Compound & Method & Valence band offset (PbO relative to MgB$_{7}$) [eV] & Conduction band offset (PbO relative to MgB$_{7}$) [eV] \\
\hline
PbO(100) [Pbcm] on MgB$_{7}$(011) [Imma] & r²SCAN+rVV10 with HSE06 band edges & -1.07 & -0.321 \\